Calculated properties

r²SCAN gives the (0001) face of D024 Pt<sub>3</sub>Hf (No. 194) a surface energy of 1.97 J/m2.

r²SCAN gives a neutral vacancy on the gallium sublattice (V<sub>Ga</sub>) in chalcopyrite lithium gallium telluride a net magnetic moment of the vacancy supercell relative to the pristine supercell of 1 μ_B.

r²SCAN gives MoPt3Si4 (Pnma) an elastic shear modulus of 97 GPa and a Young's modulus of elasticity of 250 GPa.

r2SCAN, with the LDA for the positron predicts that the scandium zinc nitride Sc<sub>2</sub>ZnN (No. 63) has a perfect-crystal positron annihilation lifetime of 160 ps.